DFT results

Within PBEsol, tetragonal ordered InP0.125As0.875 [I-42m] is found to have a calculated ε(lowest unoccupied) − ε(highest occupied) of 0.000 eV.

Ti substituting for Sc (Ti_Sc) in double perovskite Cs2NaScCl6 [Fm-3m] (on 1 of 4 sublattice sites) was studied in HSE03, where its calculated ε(lowest unoccupied) − ε(highest occupied) equals 2.485 eV, its net magnetic moment of the simulation cell (spin only) equals 1 μB and its maximum local spin moment equals 0.887 μB.

Within PBE+D3(BJ), Cd substituting for Li (Cd_Li) (next to 4 Bi and 4 Li) in cubic Li3Bi (on 1 of 24 sublattice sites) is found to have a calculated ε(lowest unoccupied) − ε(highest occupied) of 0.000 eV.

Neutral O at an interstitial site (O_i) in t-Te (27-atom supercell) was studied in PBE+D4, where its calculated ε(lowest unoccupied) − ε(highest occupied) equals 0.000 eV.

Within PBEsol, Al substituting for Sn (Al_Sn) in rhombohedral ordered Sn0.1Ge0.1Si0.8 [R3m] (on 1 of 4 sublattice sites) (remark: doubtful: the moment doesn't fit the electron count, so bands are partly filled on this k-mesh) is found to have a calculated ε(lowest unoccupied) − ε(highest occupied) of 0.000 eV.

Within LDA, trigonal ordered Cd0.5Hg0.5S0.5Se0.5 [P3m1] is found to have a calculated ε(lowest unoccupied) − ε(highest occupied) of 0.000 eV.

Within PBE+D3(BJ), N substituting for O (N_O) (next to 1 Cd and 3 Zn) in trigonal ordered Cd0.5Zn0.5O [P3m1] (on 1 of 18 sublattice sites) is found to have a calculated ε(lowest unoccupied) − ε(highest occupied) of 0.000 eV.

Within PBE+D3(BJ), a neutral Te-on-Ga antisite (site 4 of 4) in Ga4TeSeS2 [P3m1] (32-atom cell) (remark: doubtful: the moment doesn't fit the electron count, so bands are partly filled on this k-mesh) is found to have a calculated ε(lowest unoccupied) − ε(highest occupied) of 0.000 eV.

A neutral Zr vacancy in ZrTiS4 [P-3m1] (under +1% of biaxial strain in the (0001) plane, 24-atom cell) was studied in LDA (remark: doubtful: the moment doesn't fit the electron count, so bands are partly filled on this k-mesh), where its calculated ε(lowest unoccupied) − ε(highest occupied) equals 0.000 eV.

Within PBEsol, Ga substituting for Zn (Ga_Zn) (site 2 of 5) in rhombohedral ordered ZnS0.2Te0.8 [R3m] (on 1 of 20 sublattice sites) (remark: doubtful: the moment doesn't fit the electron count, so bands are partly filled on this k-mesh) is found to have a calculated ε(lowest unoccupied) − ε(highest occupied) of 0.000 eV.

Ga substituting for Sn (Ga_Sn) (next to 3 Si and 1 Sn) in trigonal Sn3Ge4Si5 [P3m1] (Ga doping level: 11.1%) was studied in MS2, where its calculated ε(lowest unoccupied) − ε(highest occupied) equals 0.000 eV.

Al substituting for Si (Al_Si) (site 1 of 2) in trigonal Ge2Si [P3m1] (biaxial ε_∥ = +4.5% in (0001) ({111} in cubic indices), 1/8 substitution) was studied in rSCAN, where its calculated ε(lowest unoccupied) − ε(highest occupied) equals 0.000 eV.

Al substituting for Ge in alpha-GeSe [Pnma] (12.5% Al) was studied in SCAN, where its calculated ε(lowest unoccupied) − ε(highest occupied) equals 0.000 eV.

Within B3LYP, a neutral W vacancy defect (v_W) in 2H-WSe2 (24-atom supercell) (remark: doubtful: the moment doesn't fit the electron count, so bands are partly filled on this k-mesh) is found to have a calculated ε(lowest unoccupied) − ε(highest occupied) of 0.000 eV, a net magnetic moment of the simulation cell (spin only) of 1.5 μB and a maximum local spin moment of 0.152 μB.

Within LDA, B20 RuGe [P213] is found to have a calculated ε(lowest unoccupied) − ε(highest occupied) of 0.135 eV.

C substituting for N (C_N) (site 3 of 4) in trigonal ordered Ga0.25In0.75N [P3m1] (C doping level: 6.25%) was studied in PBE+D3, where its calculated ε(lowest unoccupied) − ε(highest occupied) equals 0.000 eV.

A neutral Pt vacancy defect (v_Pt) in orthorhombic ZrPtSi [Pnma] (24-atom supercell) was studied in AM05, where its calculated ε(lowest unoccupied) − ε(highest occupied) equals 0.000 eV.

Within PBEsol+D3(BJ), trigonal Ca3Ag3P2As [P31m] is found to have a calculated ε(lowest unoccupied) − ε(highest occupied) of 0.000 eV.

A neutral Ge vacancy defect (v_Ge) in trigonal ordered Si0.5Ge0.5 [P3m1] (36-atom supercell) was studied in r2SCAN, where its calculated ε(lowest unoccupied) − ε(highest occupied) equals 0.000 eV.

Within PBE+D3(BJ), Pb substituting for In (site 2 of 2) in epsilon-InSe [P-6m2] (1 in 16) (remark: doubtful: the moment doesn't fit the electron count, so bands are partly filled on this k-mesh) is found to have a calculated ε(lowest unoccupied) − ε(highest occupied) of 0.000 eV.

Within revTPSS, P substituting for S (P_S) in rhombohedral ordered Sn0.5Ge0.5S0.5Te0.5 [R3m] (P doping level: 25%) is found to have a calculated ε(lowest unoccupied) − ε(highest occupied) of 0.000 eV.

Within PBE+SOC, monoclinic ordered Sn0.25Si0.25Ge0.5 [Pm] is found to have a calculated ε(lowest unoccupied) − ε(highest occupied) of 0.000 eV.

A neutral In-on-As antisite (next to 2 Ga and 2 In) in In2GaAsSb2 [Pm] (24-atom cell) was studied in rSCAN, where its calculated ε(lowest unoccupied) − ε(highest occupied) equals 0.000 eV.

Within SCAN, CsCl-type IrGa is found to have a calculated ε(lowest unoccupied) − ε(highest occupied) of 0.000 eV.

Within PW91, a neutral As vacancy (next to 4 Ga) in InGa3As2Sb2 [P3m1] (under +1.6% of biaxial strain in the (0001) plane, 32-atom cell) is found to have a calculated ε(lowest unoccupied) − ε(highest occupied) of 0.000 eV.

HgZnS2 [P3m1] was studied in PBE, where its calculated ε(lowest unoccupied) − ε(highest occupied) equals 0.118 eV.

Within PBEsol, trigonal In2GaAs2Sb [P3m1] is found to have a calculated ε(lowest unoccupied) − ε(highest occupied) of 0.000 eV.

Ga substituting for Ni (site 3 of 3) in Rb4Pd3Ni3S8 [C2] (1 in 6) was studied in PBEsol, where its calculated ε(lowest unoccupied) − ε(highest occupied) equals 0.043 eV.

A neutral Te vacancy defect (v_Te) in rhombohedral PbCdSeTe [R3m] (biaxial ε_∥ = +3%, (0001) plane in the ordered lattice's basis, cell size 28 atoms) was studied in LDA, where its calculated ε(lowest unoccupied) − ε(highest occupied) equals 0.000 eV.

A neutral Sb vacancy (next to 4 In) in In3Ga2As3Sb2 [Cm] (30-atom cell) was studied in LDA, where its calculated ε(lowest unoccupied) − ε(highest occupied) equals 0.000 eV.

A neutral Al vacancy defect (v_Al) (site 3 of 3) in orthorhombic InAl2P3 [Pmm2] (24-atom supercell) was studied in PBE, where its calculated ε(lowest unoccupied) − ε(highest occupied) equals 0.000 eV.

Within PW91, Sb substituting for Si in Co4SiGe3 [R3] (1 in 4) is found to have a calculated ε(lowest unoccupied) − ε(highest occupied) of 0.000 eV.